Within harmonic transition-state theory on rev-vdW-DF2, SiBr4(ads) → SiBr3(ads) + Br(ads) on Si-terminated Mo5Si3(110) (remark: this method missed its lab check on barriers) is found to have a log10 k_fwd (s⁻¹) at 200 °C of 10.5, a log10 k_fwd (s⁻¹) at 300 °C of 11.0, a log10 k_fwd (s⁻¹) at 400 °C of 11.3, a log10 of the reverse rate constant in s⁻¹ at 300 °C, per site at unit coverages of -6.3 and a log₁₀ of the surface reaction probability per collision from the gas phase at 300 °C of -1.6.

Within HSE06 on r²SCAN geometries, an O atom (neighbours Ga at 1.83 Å (which has 4 O), Ga at 1.89 Å (5 O), Ga at 2.14 Å (5 O); 1.59 Å from the defect) at an O vacancy (charge +2; the missing O was bonded to 3 Ga; nearest metals Ga at 1.4 Å, Ga at 2.0 Å, Ga at 2.3 Å, Ga at 2.7 Å and Ga at 3.3 Å) in amorphous Ga2O3 (remark: such values missed their lab check; a learned potential made the glass) is found to have a ¹⁷O quadrupolar coupling constant C_Q of 6.33 MHz and an electric field gradient asymmetry parameter of 0.56.

The nearest metal to an H on metal at an O vacancy holding one H (charge -1; with two electrons trapped on metals) in a-InGaZnO (In:Ga:Zn = 4:2:3) was studied in HSE06 ΔSCF on r²SCAN geometries (remark: not checked against measurements; a learned potential made the glass; without the cell's charged background, about 0.2 eV higher per unit of positive charge; most sites may ionize in a larger cell; most sites are probably less stable than at charge +1), where its Zn 2p BE shift vs. the defect-free film's Zn mean (average of 8 Zn sites) equals -0.13 eV, its Zn 2p XPS binding-energy shift from the element's average in the defect-free film (lowest of 8 sites occupied by Zn) equals -0.39 eV and its maximum ΔEB(Zn 2p) over 8 Zn-occupied sites, referenced to the mean for Zn in the defect-free film equals 0.20 eV.

Within transition-state theory on r²SCAN+rVV10, the reaction Sn-O-H* + SiCl4 → Sn-O-SiCl3* + HCl (next cycle's ligand exchange; following O-H* + SnCl4 → O-SnCl3* + HCl and then O-SnCl3* + H2O → O-SnCl2(OH)* + HCl and then O-SnCl2(OH)* + H2O → O-SnCl(OH)2* + HCl and then O-SnCl(OH)2* + H2O → O-Sn(OH)3* + HCl; the grafted Sn is bonded to one O and one OH of the surface) on low-cristobalite SiO2(101) carrying 4.9 single (Q³) SiOH groups per 100 Å² (slab area 1.63 nm² per cell) (remark: this method missed its lab check on barriers; a higher saddle may lie on the way; the starting surface has a lower form) is found to have a log10(k/s⁻¹) from the adsorbed state at 300 °C of 7.7 and a log10(k/s⁻¹) from the adsorbed state at 400 °C of 8.2.

Within DFT (PBEsol), supported Nb_3 cluster on bare β-phase Si3N4(0001) (lowest-energy isomer identified, without surface reaction) (remark: the same calculation in r2SCAN+rVV10 missed its lab check; a much lower form may have been missed; rests on an intact structure that is metastable against reacting with the surface; the surface is metastable, as it has a lower form) is found to have an average adatom–adatom binding energy per atom of the cluster, isolated-adatom reference (positive = attractive) of -0.40 eV.

Sn-doped InGaZnO4 (R3m, 6.25% of Zn sites, 7.7×10²⁰ cm⁻³) (crystalline, Ga and Zn in distinct layers, ordered neutral dopants, lattice constants fixed at pristine r2SCAN values, SOC neglected) was studied in LAK on r²SCAN geometries (remark: not checked against measurements), where its ratio of doped to pristine band group velocity at the Fermi level, with supercell folding corrected for equals 0.99, its spectral weight of the band crossing EF after unfolding equals 78 %, its Sn-derived fraction of the band at the Fermi level EF equals 4.8 % and its Fermi-surface band character from the original atom on the dopant site, before substitution equals 0.5 %.

A Ga atom (bonded to 4 O; 3.57 Å from the defect) at an O vacancy (charge +2; the missing O was bonded to 3 Ga; nearest metals Ga at 1.8 Å, Ga at 1.9 Å, Ga at 2.6 Å, Ga at 3.2 Å and Ga at 3.3 Å) in amorphous gallium zinc oxide with an atomic Ga:Zn ratio of 5:1 was studied in r2SCAN meta-GGA (remark: such values missed their lab check; a learned potential made the glass; includes a lasting rearrangement of the glass), where its nuclear quadrupole coupling constant C_Q of ⁷¹Ga equals 18.6 MHz and its electric field gradient asymmetry parameter equals 0.23.

Within CCSD(T) with measured sublimation enthalpies, the reaction Rh(acac)(cod)(g) + 19 H2O(g) → Rh(s) + 8 CO2(g) + 5 CO(g) + 57/2 H2(g) (acac: acetylacetonate, cod: 1,5-cyclooctadiene) is found to have a ΔrH(298 K) of 12.55 eV.

Within HSE06 ΔSCF on r²SCAN+rVV10 geometries, a Cl atom (in Cl2HSi; bonded to Si, and to Al of the surface) of reacted SiHCl3 (split into Cl2HSi (on Al and N) and Cl (on Al)) on bare AlN (10-10) substrate (adsorbed at a surface density of 1.08 × 10¹⁴ per cm²) (remark: its lab check passed, but had no case like this; other products may be lower) is found to have a Cl 2p3/2 BE (vs. E_vac of the adsorbate-free surface, one-point calibration to experiment) of 205.21 eV.

An O atom (bonded to 3 In and 2 Zn; to 2 In and 2 Zn without the defect; 2.80 Å from the defect) at an O vacancy with one H 3.7 Å away (charge +1; as H on metal; the missing O was bonded to 3 In and 1 Zn; the metals nearest to the vacant site are Zn at 1.6 Å, In at 2.1 Å, In at 2.6 Å, Zn at 3.0 Å and In at 3.0 Å) in a-InGaZnO (In:Ga:Zn = 5:1:3) was studied in r2SCAN meta-GGA (remark: such values missed their lab check; a learned potential made the glass), where its ¹⁷O quadrupolar coupling constant C_Q equals -1.69 MHz and its electric field gradient asymmetry parameter equals 0.45.

An O atom (bonded to 3 In and 1 Ga; 3.21 Å from the defect) at an O vacancy holding one H (charge +1; as H on metal; the missing O was bonded to 2 In and 2 Ga; nearest metals Ga at 1.6 Å, In at 2.2 Å, In at 2.3 Å, Ga at 2.6 Å and Ga at 3.6 Å) in amorphous indium gallium oxide with an atomic In:Ga ratio of 1:1 was studied in HSE06 on r²SCAN geometries (remark: such values missed their lab check; a learned potential made the glass), where its ¹⁷O quadrupolar coupling constant C_Q equals -2.98 MHz.

Within HSE06 on r²SCAN+rVV10 geometries, a parallel bilayer of H-WTe2 on SnS2 in AbC AbA stacking (sites lettered from the bottom, anions in capitals, strained to a common lattice) (remark: not checked against measurements) is found to have a theoretical energy gap of 0.29 eV.

Within ωB97M-V/C-PCM//B3LYP-D4, the breaking of the Ge-Si bond in a cluster model of SiGe, GeH(SiH3)2-SiH3, on reaction with NH2O⁻ in the aqueous phase (explicit solvation by 3 extra waters, 1 molar etchant, direct channel, not via an adduct) (remark: this method missed its lab check; the change with temperature is unreliable; ωB97M-V's barriers for Ge and SiGe are far above those from measured etch rates) is found to have a log10(k_Eyring/s⁻¹) per bond at 80 °C with 1 mol/L etchant of -6.9.

Within r²SCAN+rVV10, the band of the O-H stretch of hydrogen-bonded OH bonded to two Zr (the higher in wavenumber of 2 such; 2 modes per cell) at the reacting site after the step O-H* + SiMe3(NMe2) → O-SiMe3* + HNMe2 on hydroxylated monoclinic ZrO2(001) slab carrying 7.5 bridging OH groups per square nanometer (supercell cross-section 1.1 nm²) (remark: such values missed their lab check in r2SCAN+rVV10; the product may have lower forms) is found to have an intensity-weighted harmonic frequency ΣI_iω_i/ΣI_i of 3434 1/cm and a harmonic band position after H → D exchange of 2500 1/cm.

the conversion of the ethyl ligand to ethylidene, Ru(C2H5)Cp(CO)2* → Ru(CH3CH)Cp(CO)2* + H*, on Ru(10-15) bearing 8.9 NH per nm² (cell cross-section 1.69 nm^2) was studied in rev-vdW-DF2 (remark: this method missed its lab check on clean surfaces' barriers), where its reaction barrier measured from the adsorbed reactant equals 0.15 eV and its saddle-point energy with respect to the gaseous reactant equals -1.48 eV.

The band of the symmetric N-C stretch of CH3 bonded to N (one mode per cell) at the reacting site before the step NMe2* → NMe* + CH3* (earlier: NMe2 is adsorbed alone) on clean (110) surface of molybdenum (supercell cross-section 1.1 nm²) was studied in rev-vdW-DF2, where its ⟨d⟩ of the stretching bonds equals 1.474 Å.

an m-HfO2 (-111) slab in vacuum (P21/c, 6 cation layers) (with 2 H2O taken up on each face, doped with 1 La for Hf and 1 interstitial H per 44 Å² cell, dopants in the second cation layer) was studied in r²SCAN on r²SCAN+rVV10 geometries (remark: not checked against measurements), where its energy of solution of hexagonal La2O3 with uptake of H2O and formation of monoclinic HfO2 equals 1.042 eV per La.

orthorhombic Pca2₁ Hf0.5Zr0.5O2 (biaxially strained (-3%) (101) film, single Hf16Zr16O64 SQS, coherent polarization reversal by exchange of the polar and nonpolar spacer layers) was studied in r2SCAN meta-GGA (remark: the same calculation in r2SCAN+rVV10 missed its lab check; probably an upper bound; real films switch at far lower fields), where its forward intrinsic coercive field (maximum-slope estimate from the switching path) equals 18.1 MV/cm and its intrinsic coercive field for backward switching, from the steepest slope of the energy path equals 9.9 MV/cm.

Within PBEsol on rescaled r²SCAN geometries, a single O atom inserted into amorphous Ta50N32O18 (one simulation box, energy maximum along the lowest-barrier percolating route, surrounded by Ta at 1.94, 2.01 and 2.10 Å, before zero-point correction) (remark: not checked against measurements; a most stable site has a host atom moved to another place, and a lower one may have been missed; exchange with the host's own atoms wasn't searched, and may be easier; for H in metallic glasses such barriers are mostly above the measured ones; a learned potential made the glass) is found to have a diffusion activation energy of 2.88 eV.

Within r²SCAN-D4/SMD//B3LYP-D4, the combined attack of HF and H3O⁺ on a Ge(OH)-OGeOH cluster representing GeO with Ge–O bond rupture in aqueous medium (extra explicit H2O: 3, etchant: 1 mol/L, preassociated, mechanism: associative) (remark: this method missed its lab check; the change with temperature is unreliable) is found to have a log10(k_Eyring/s⁻¹) per bond at 80 °C with 1 mol/L pre-associated etchant of 8.4.

Nb_{Ge} in tetragonal germanium dioxide (total magnetic moment 0 μB for q = +1 and 1 μB for q = 0) was studied in HSE06 hybrid DFT (remark: such barriers missed their lab check, and real ones can be far lower), where its classical activation energy for electron capture at charge +1, from the CC diagram equals 0.00 eV, its Marcus barrier for conduction-band electron capture by the +1 charge state equals 0.00 eV, its classical hole trapping barrier from configuration-coordinate potential energy curves, defect charge 0 before capture equals 1.36 eV and its non-radiative hole-capture barrier by Marcus theory, starting from charge state 0 equals 1.32 eV.

An O atom (neighbours Ga at 1.89 Å (which has 4 O), Ga at 1.94 Å (4 O), Ga at 2.00 Å (6 O), Zn at 2.26 Å (5 O)) in a-InGaZnO (In:Ga:Zn = 1:4:1) (quenched sample no. 8, free of defects, convolved with a 1 eV broadening function, energies calibrated on the observed peak of ZnO) was studied in r²SCAN with a full core hole (remark: not checked against measurements; a learned potential made the glass), where its O K-edge absorption cross section at the 1st of 2 peaks equals 1.27 Mb and its X-ray absorption cross-section σ at the 2nd of 2 O K-edge peaks equals 0.93 Mb.

Within HSE06 hybrid DFT, the S_{Si}–In_{Si} pair in c-silicon (total magnetic moment 0 μB for q = +1 and 1 μB for q = 0) is found to have an E(+/0) - E_VBM of 0.95 eV and a donor ionization energy (+/0) of 0.18 eV.

Within optB88-vdW//rev-vdW-DF2, cleavage of Si2H6* to 2 SiH3* on Si-terminated tetragonal MoSi2(112) at 6.5 nm⁻² Br precoverage (cell cross-section 1.24 nm^2) (remark: the same calculation in rev-vdW-DF2 missed its lab check on clean surfaces' barriers; the surface itself rearranges; the layer has a lower arrangement that the search missed; DFT didn't follow the whole path) is found to have a reaction barrier measured from the adsorbed reactant of 1.84 eV.